Computed values

At the one-shot HSE06 on r2SCAN+rVV10 orbitals and geometries level, a free-standing (111) film of 5 cation layers cut from polar orthorhombic (Pca21) Hf0.5Zr0.5O2 (polar axis c, Hf and Zr in alternate planes, with 6 H2O taken up on each face per 45 Å² cell) (remark: not checked against measurements; includes the effect of the field from its faces' net charge) shows a slab energy in excess of the bulk crystal and free H₂O at 0 K, divided by the total area of both surfaces of -0.433 J m⁻² and an excess energy over the bulk monoclinic (P21/c) polymorph and free H₂O molecules at 0 K of -56.5 meV per cation.